Computed values

1. monoclinic ordered Ta$_{2.5}$Nb$_{0.5}$Te$_{4}$ (Pm, No. 6): PBEsol volume 25.0 Å³/atom
2. triclinic HfTa$_{2}$AlC$_{4}$ (P1, No. 1): N12 volume 10.7 Å³/atom